Simulation summary

At the ωB97M-V/SMD//B3LYP-D4 level, the aqueous cleavage of the Si-N bond of Si(SiH3)2(NH2)-NHSiH3 (a cluster model of silicon-rich nitride) by water (helped by H3PO4) (plus 3 explicit H2O, etchant conc. 1 M, proceeding associatively) (remark: this method missed its lab check) shows an electronic energy of the fourth transition state relative to the separated reactants (H transfer) of -83.0 kJ/mol, an electronic energy of the fourth intermediate relative to the separated reactants (adduct) of -92.3 kJ/mol, an electronic energy of the fifth transition state relative to the separated reactants (Si-O breaks) of -75.2 kJ/mol, an electronic energy of the fifth intermediate relative to the separated reactants (adduct) of -92.2 kJ/mol and an electronic energy of the product complex relative to the separated reactants of -90.7 kJ/mol. According to TASK, interstitial hydrogen near the interface between amorphous HfO2 and monolayer WS2 (site 0.4 Å deep in the WS2 monolayer from interface 1, bound to 1 O (charge +1) or to 1 Hf (charge -1)) (remark: one site in one model; a metastable level in HSE06; its depth differs with its charge; the same calculation in HSE06 missed its lab check) has a transition level above valence band of monolayer WS2 (0/-1) of 0.59 eV. At the rev-vdW-DF2//r²SCAN+rVV10 level, the etch step O3(g) → O (on 1 C) + O2 (on 1 C) (O3 breaking its O-O bond) on bare diamond(100), with symmetric dimers (2×1) (surface unit cell of 1.01 nm²) (remark: not checked against measurements; its electronic state is in doubt; r2SCAN+rVV10's magnetism here may be an artefact) shows a reaction energy (from the separated reactants to the product) of -4.31 eV. At the LDA level, a bilayer of GaSe-type GaInS2 (S-In-Ga-S from the bottom) on GaSe sliding from AbbA BaaB to AbbA CbbC stacking (stacking order: bottom → top, anions: uppercase, in-plane lattices: strained to match) (remark: not checked against measurements; the LDA lacks long-range dispersion) shows an interlayer binding energy (in AbbA BaaB stacking) of 9.06 meV/Å². According to DD-PBE0 on HSE06 geometries, a Fe atom occupying a Ge lattice site in tetragonal GeO2 (charge -1, spin 5/2, about D2h symmetry, nucleus: Fe with 6 O at 1.96 to 1.99 Å, part of the defect and with the most spin) has a net spin on the atom (in its Voronoi cell) of 4.307 electrons. According to HSE06, a missing Si atom paired with a Ti atom occupying a Si lattice site in 4H-SiC (hk configuration on the Si sublattice, M = 2 μB (q = 0) and 3 μB (q = -1), metastable geometry in the 0 charge state) (remark: the same atoms are lower as another defect; may be a broken-symmetry spin state; the spin is unsure; the pair isn't bound at some charges; such barriers missed their lab check, and real ones can be far lower) has a classical capture barrier from the configuration-coordinate curves (hole capture at charge -1) of 0.61 eV and a Marcus capture barrier (hole capture at charge -1) of 0.61 eV. At the ωB97M-V/SMD//B3LYP-D4 level, the second transition state in the aqueous oxidation of the Ge-Si bond of GeH(SiH3)2-SiH3 (a cluster model of SiGe) by H2O2 with F⁻ (3 further explicit waters, etchant at 1 mol/L, its parts already together, multistep oxidation; at this point: Ge-O forms, Si-O forms, Ge-Si breaks, O-O breaks and H transfer) shows a Ge-Si Wiberg bond order (bond to the leaving group) of 0.15, an intrinsic atomic orbital charge on the central Ge of -0.40 e, an intrinsic atomic orbital charge on the leaving Si of 1.03 e and a Ge-O Wiberg bond order (forming bond) of 0.18. According to RPBE, Au(O) Σ11 (113)/[1-10] symmetric tilt grain boundary, fcc Au host with O at the boundary (0.71 nm² per solute atom) (remark: only its sign in r2SCAN was checked against measurements) has a Rice-Wang change in the work of separation per solute atom (negative if embrittling) (solute at its most stable site on either fracture surface) of -1.01 eV. According to rev-vdW-DF2, a van der Waals heterostructure of monolayer PtS2 on polar monolayer Al2Te3 (α-In2Se3 structure) (√3×√3 polar layer rotated 30° and strained to the 2×2 PtS2 lattice, with its polarization and tetrahedrally coordinated side toward the overlayer) (remark: not checked against measurements; rough, as the gap is nearly or fully closed) has an electrostatic potential step (vacuum above minus below) of 0.885 V. At the B3LYP-D4/C-PCM with no outer waters level, aqueous [As(C6H4O2)2(OH)2]⁻ (octahedral, singlet, ligand bound by 4 phenolic O; ligand, in any protonation state: catecholate) shows a highest harmonic wavenumber of 3782 cm-1. At the r²SCAN-D4/SMD//B3LYP-D4 level, the aqueous cleavage of the Al-O bond of AlCl2(H2O)-OAl(OH)2(H2O) (a cluster model of Al2O3) by HF2⁻ (3 further explicit waters, etchant at 1 mol/L, a path on which the metal first binds the new group) (remark: this method missed its lab check; includes the metal's uptake of water; the metal may hold too few waters; forms with a further bridge, which can be much lower, were left out) shows a Gibbs energy of the product complex relative to the separated reactants (25 °C) of -73.1 kJ/mol. According to r2SCAN, an O atom (bonded to 2 In and 1 Zn at 1.88 to 2.07 Å) in amorphous In-Zn oxide (In:Zn = 2:1) (defect-free, quenched sample 4) (remark: such values missed their lab check; a learned potential made the glass) has a quadrupole coupling C_Q of ¹⁷O of 5.22 MHz and a field-gradient asymmetry η of 0.13. At the DD-RSH-CAM level, a W interstitial defect in stibnite Sb2S3 (remark: a lower state may be missing; spin-orbit coupling matters here, and is left out; less sure for a partly filled d or f shell; an unsure finite-size correction; this method missed its lab check) shows a transition level above valence band (+6/+5) of 0.56 eV and a transition level below conduction band (+6/+5) of 1.25 eV. According to rev-vdW-DF2, Cu(cyclo[CCHCHCHCH])(P(CH3)3) adsorbed on Al/Cu-terminated η2-CuAl(001) (axes b < c < a) (remark: this method missed its lab check) has a formation energy (against Cu(s), CH4(g), PH3(g) and H2(g)) of 5.54 eV. According to rev-vdW-DF2, atomic I adsorbed on Ru/Si-terminated CsCl-type RuSi(110) precovered with 2.1 tmm per nm² (0.97 nm² cell, tmm: trimethylenemethane) (remark: this method missed its lab check on clean surfaces) has an adsorption energy (negative if bound) of -2.80 eV and a change in adsorption energy from the clean surface (positive if weaker) of -0.07 eV. At the DD-PBE0 on HSE06 geometries level, a W atom occupying a Hf lattice site paired with a Mg atom occupying a Hf lattice site in ordered Hf0.5Zr0.5O2 in Pc (polar orthorhombic phase, Hf and Zr in alternate (001) planes, charge -2, spin 1, about C1 symmetry, nucleus: Hf with 7 O at 2.05 to 2.25 Å, 3.53 Å from the atom with the most spin) shows a net spin on the atom (in its Voronoi cell) of 0.003 electrons. According to HSE06, a H interstitial defect paired with a Ta atom occupying a Zr lattice site in monoclinic ZrO2 (charge +1, spin 1/2, about C1 symmetry, nucleus: O with 1 Ta at 2.15 Å and 3 Zr at 2.18 to 2.28 Å, 2.15 Å from the atom with the most spin) (remark: this charge is never the stable one) has a principal ¹⁷O hyperfine value (smallest in size) of 1.58 MHz, a principal ¹⁷O hyperfine value (middle in size) of 2.75 MHz, a principal ¹⁷O hyperfine value (largest in size) of -7.40 MHz and a core-polarization part of the isotropic ¹⁷O hyperfine coupling of 1.08 MHz. According to ωB97X-D3(BJ), the pre-reactive complex of the gas-phase protonolysis reaction MoO2I2 + (CH3)3CNH2 -> MoO2((CH3)3CNH)I + HI (singlet state) has a H-I distance (bond that the reaction forms) of 2.73 Å and a H-I Mayer bond order (bond that the reaction forms) of 0.03. According to r²SCAN+rVV10 on rescaled rev-vdW-DF2 geometries, Rh in place of one Nb atom 4.6 Å below the Nb(110) surface (remark: the same calculation in rev-vdW-DF2 missed its lab check on pure metals) has a substitution energy (Rh taken from solid Rh, Nb returned to solid Nb) of -1.47 eV. At the PBEsol on HSE06 geometries level, Ga on Al's site next to Mg on Al's site in θ-Al2O3 in C2/m (charge +1, spin 1, on the Al site with 4 O at a mean 1.77 Å and the Al site with 6 O at a mean 1.93 Å, about C1 symmetry, nucleus: Al with 4 O at 1.73 to 1.83 Å, 3.56 Å from the atom with the most spin) (remark: the isotropic part lacks core polarization) shows an isotropic ²⁷Al hyperfine coupling a of -7.51 MHz and an axial ²⁷Al hyperfine coupling b (A∥ = a + 2b) of 0.30 MHz. According to ωB97M-V//ωB97X-D3(BJ), the gas-phase dissociation RhCp(NCMe)⁻ → Rh(NCMe)⁻ + Cp (NCMe: acetonitrile) (remark: not checked against measurements; the ion may have a lower form; a ground state's spin is unsure; spin-contaminated) has a dissociation energy at 0 K of 4.01 eV. At the rev-vdW-DF2 level, NO adsorbed on Mo(110) precovered with 3.6 PF3 per nm² (1.12 nm² cell) (remark: this method missed its lab check on clean surfaces) shows an adsorption energy (negative if bound) of -3.79 eV and a change in adsorption energy from the clean surface (positive if weaker) of 0.04 eV. At the optB88-vdW//rev-vdW-DF2 level, the reaction Ru(acac)2(CO)2* → Ru(CH3C(O)CHC(CH2)O)(acac)(CO)2* + H* on Ru(0001) predosed with 7.5 O per nm² (1.59 nm² cell, acac: acetylacetonate) (remark: the same calculation in rev-vdW-DF2 missed its lab check on clean surfaces' barriers) shows an activation barrier from the adsorbed reactant of 0.19 eV and an energy of the transition state less that on the clean surface, both relative to the gas of 0.93 eV. According to HISS, a vacancy of Ga next to interstitial H in β-Ga2O3 in C2/m (on the Ga site with 4 O neighbours at a mean 1.84 Å, net spin 2 μB at charge 0 and 1 μB at charge -1, in a metastable form at charge 0) (remark: one charge is never the lowest (negative U); the spin is unsure; such values missed their lab check) has a vertical emission energy if radiative (electron capture at charge 0) of 2.19 eV and a vertical photoionization energy (electron release from charge -1) of 5.16 eV.